Computed values

Task: estimate the r2SCAN meta-GGA result for BaSr5O6 in C2/m.
Answer: D_calc 5.20 g/cm³, formation energy ΔEcp relative to the most competing phases 16 meV per atom and cohesive energy 5.26 eV/atom

Q: What does r2SCAN meta-GGA give for Ba2HgO3 in Immm?
A: The D_calc is 7.51 g/cm³, the formation energy ΔEcp relative to the most competing phases is 110 meV per atom and the cohesive energy is 4.17 eV/atom.

Q: What does r2SCAN meta-GGA give for Cu2CdAl3PS5 in P-4?
A: The D_calc is 3.59 g/cm³, the formation energy ΔEcp relative to the most competing phases is 22 meV per atom and the cohesive energy is 4.04 eV/atom.

Q: What does r2SCAN meta-GGA give for ZnGa2SnN4 in I-42m?
A: The D_calc is 6.37 g/cm³, the formation energy ΔEcp relative to the most competing phases is 23 meV per atom and the cohesive energy is 4.04 eV/atom.

Task: estimate the r2SCAN+rVV10 result for Be2GeTe4 in P-42c.
Answer: D_calc 5.39 g/cm³, formation energy ΔEcp relative to the most competing phases 43 meV per atom, cohesive energy 3.36 eV/atom and density of states at the Fermi energy 0.07 per eV per atom

Q: What does DFT (PBEsol) give for CePt3 in Pm-3m?
A: The D_calc is 17.35 g/cm³ and the density of states at the Fermi energy is 0.46 per eV per atom.

Task: estimate the r2SCAN+rVV10 result for Ca2CuCl5 in P-1.
Answer: D_calc 2.67 g/cm³, formation energy ΔEcp relative to the most competing phases 42 meV per atom and cohesive energy 4.11 eV/atom

Q: What does r2SCAN meta-GGA give for BaNbF7 in Pa-3?
A: The D_calc is 4.97 g/cm³, the formation energy ΔEcp relative to the most competing phases is -132 meV per atom and the cohesive energy is 5.35 eV/atom.